Ba0.5Pb0.5TiO3/K0.5Na0.5NbO3 on KSbO3(001) was studied in a dielectric-dependent hybrid + spin-orbit coupling, where its hole barrier from Ba<sub>0.5</sub>Pb<sub>0.5</sub>TiO<sub>3</sub> into K<sub>0.5</sub>Na<sub>0.5</sub>NbO<sub>3</sub> equals 0.796 eV, its calculated energy gap of Ba<sub>0.5</sub>Pb<sub>0.5</sub>TiO<sub>3</sub> equals 2.55 eV and its calculated energy gap of K<sub>0.5</sub>Na<sub>0.5</sub>NbO<sub>3</sub> equals 3.01 eV.
the junction between BaSnO<sub>3</sub> and SrZr<sub>0.5</sub>Sn<sub>0.5</sub>O<sub>3</sub>, pseudomorphic on BaSnO<sub>3</sub>(001) was studied in a dielectric-dependent hybrid + spin-orbit coupling, where its hole barrier from BaSnO<sub>3</sub> into SrZr<sub>0.5</sub>Sn<sub>0.5</sub>O<sub>3</sub> equals 0.0698 eV, its calculated energy gap of BaSnO<sub>3</sub> equals 3.03 eV and its calculated energy gap of SrZr<sub>0.5</sub>Sn<sub>0.5</sub>O<sub>3</sub> equals 6.46 eV.
Within HSE06 + spin-orbit coupling, ZnSe/Ge on Cd0.3125Mg0.6875S(110) is found to have a hole barrier from ZnSe into Ge of -1.57 eV, a calculated energy gap of ZnSe of 2.20 eV and a calculated energy gap of Ge of 0.505 eV. As measured, the interface of Ge with ZnSe has a valence band offset of 1.52 eV (in size).
Within HSE06 + spin-orbit coupling, the junction between InGaAs (In fraction 0.0625) and SiGe (Ge fraction 0.96875), pseudomorphic on GaAs(110) is found to have a hole barrier from In<sub>0.0625</sub>Ga<sub>0.9375</sub>As into Si<sub>0.03125</sub>Ge<sub>0.96875</sub> of -0.525 eV, a calculated energy gap of In<sub>0.0625</sub>Ga<sub>0.9375</sub>As of 1.20 eV and a calculated energy gap of Si<sub>0.03125</sub>Ge<sub>0.96875</sub> of 0.720 eV.
the junction between AlAs and Si<sub>0.125</sub>Ge<sub>0.78125</sub>Sn<sub>0.09375</sub>, pseudomorphic on Ge(110) was studied in HSE06 + spin-orbit coupling, where its hole barrier from AlAs into Si<sub>0.125</sub>Ge<sub>0.78125</sub>Sn<sub>0.09375</sub> equals -1.34 eV, its calculated energy gap of AlAs equals 1.97 eV and its calculated energy gap of Si<sub>0.125</sub>Ge<sub>0.78125</sub>Sn<sub>0.09375</sub> equals 0.587 eV.
Within HSE06 + spin-orbit coupling, AlN/In0.0625Al0.9375N on AlN(10−10) (remark: this method failed a lab check: barrier for holes) is found to have a hole barrier from AlN into In<sub>0.0625</sub>Al<sub>0.9375</sub>N of -0.147 eV.
La0.5Bi0.5InO3/BaTiO3 on KTaO3(001) was studied in a dielectric-dependent hybrid + spin-orbit coupling, where its hole barrier from La<sub>0.5</sub>Bi<sub>0.5</sub>InO<sub>3</sub> into BaTiO<sub>3</sub> equals 0.804 eV, its calculated energy gap of La<sub>0.5</sub>Bi<sub>0.5</sub>InO<sub>3</sub> equals 4.02 eV and its calculated energy gap of BaTiO<sub>3</sub> equals 3.20 eV.
Within a dielectric-dependent hybrid + spin-orbit coupling, the junction between Ba<sub>0.5</sub>Pb<sub>0.5</sub>ZrO<sub>3</sub> and Ba<sub>0.5</sub>Sr<sub>0.5</sub>ZrO<sub>3</sub>, pseudomorphic on PbZrO<sub>3</sub>(001) is found to have a hole barrier from Ba<sub>0.5</sub>Pb<sub>0.5</sub>ZrO<sub>3</sub> into Ba<sub>0.5</sub>Sr<sub>0.5</sub>ZrO<sub>3</sub> of 0.868 eV, a calculated energy gap of Ba<sub>0.5</sub>Pb<sub>0.5</sub>ZrO<sub>3</sub> of 4.30 eV and a calculated energy gap of Ba<sub>0.5</sub>Sr<sub>0.5</sub>ZrO<sub>3</sub> of 5.49 eV.
the junction between β-(In<sub>0.125</sub>Ga<sub>0.875</sub>)<sub>2</sub>O<sub>3</sub> and β-(Al<sub>0.375</sub>Ga<sub>0.625</sub>)<sub>2</sub>O<sub>3</sub>, pseudomorphic on β-Ga<sub>2</sub>O<sub>3</sub>(001) was studied in a dielectric-dependent hybrid + spin-orbit coupling (remark: this method failed a lab check: barrier for holes), where its hole barrier from β-(In0.125Ga0.875)2O3 into β-(Al0.375Ga0.625)2O3 equals 0.0362 eV.
the junction between Ba<sub>0.5</sub>Pb<sub>0.5</sub>SnO<sub>3</sub> and BaSnO<sub>3</sub>, pseudomorphic on SrHfO<sub>3</sub>(001) was studied in a dielectric-dependent hybrid + spin-orbit coupling, where its hole barrier from Ba<sub>0.5</sub>Pb<sub>0.5</sub>SnO<sub>3</sub> into BaSnO<sub>3</sub> equals 0.475 eV, its calculated energy gap of Ba<sub>0.5</sub>Pb<sub>0.5</sub>SnO<sub>3</sub> equals 3.04 eV and its calculated energy gap of BaSnO<sub>3</sub> equals 3.26 eV.
Within HSE06 + spin-orbit coupling, In0.1875Al0.6875Ga0.125N/In0.125Ga0.875N on GaN(10−10) (remark: this method failed a lab check: barrier for holes) is found to have a hole barrier from In<sub>0.1875</sub>Al<sub>0.6875</sub>Ga<sub>0.125</sub>N into In<sub>0.125</sub>Ga<sub>0.875</sub>N of -0.487 eV.
Within HSE06 + spin-orbit coupling, GaAs0.9375P0.0625/Ge on Ge(110) is found to have a hole barrier from GaAs<sub>0.9375</sub>P<sub>0.0625</sub> into Ge of -0.603 eV, a calculated energy gap of GaAs<sub>0.9375</sub>P<sub>0.0625</sub> of 1.35 eV and a calculated energy gap of Ge of 0.716 eV.
the junction between InAlP (In fraction 0.375) and MgSSe (Se fraction 0.3125), pseudomorphic on GaAs(110) was studied in HSE06 + spin-orbit coupling, where its hole barrier from In<sub>0.375</sub>Al<sub>0.625</sub>P into MgS<sub>0.6875</sub>Se<sub>0.3125</sub> equals 1.50 eV, its calculated energy gap of In<sub>0.375</sub>Al<sub>0.625</sub>P equals 2.19 eV and its calculated energy gap of MgS<sub>0.6875</sub>Se<sub>0.3125</sub> equals 3.99 eV.
the junction between SrTiO<sub>3</sub> and NaTaO<sub>3</sub>, pseudomorphic on NaTaO<sub>3</sub>(001) was studied in a dielectric-dependent hybrid + spin-orbit coupling, where its hole barrier from SrTiO<sub>3</sub> into NaTaO<sub>3</sub> equals 0.643 eV, its calculated energy gap of SrTiO<sub>3</sub> equals 3.49 eV and its calculated energy gap of NaTaO<sub>3</sub> equals 4.48 eV.
Within a dielectric-dependent hybrid + spin-orbit coupling, the junction between BaHf<sub>0.75</sub>Ti<sub>0.25</sub>O<sub>3</sub> and BaSn<sub>0.75</sub>Ge<sub>0.25</sub>O<sub>3</sub>, pseudomorphic on BaSn<sub>0.75</sub>Ge<sub>0.25</sub>O<sub>3</sub>(001) is found to have a hole barrier from BaHf<sub>0.75</sub>Ti<sub>0.25</sub>O<sub>3</sub> into BaSn<sub>0.75</sub>Ge<sub>0.25</sub>O<sub>3</sub> of 0.0180 eV, a calculated energy gap of BaHf<sub>0.75</sub>Ti<sub>0.25</sub>O<sub>3</sub> of 4.50 eV and a calculated energy gap of BaSn<sub>0.75</sub>Ge<sub>0.25</sub>O<sub>3</sub> of 2.53 eV.
Within HSE06 + spin-orbit coupling, the junction between ZnO and Mg<sub>0.3125</sub>Cd<sub>0.125</sub>Zn<sub>0.5625</sub>O, pseudomorphic on ZnO(0001) (remark: this method failed a lab check: barrier for holes) is found to have a hole barrier from ZnO into Mg<sub>0.3125</sub>Cd<sub>0.125</sub>Zn<sub>0.5625</sub>O of 0.122 eV.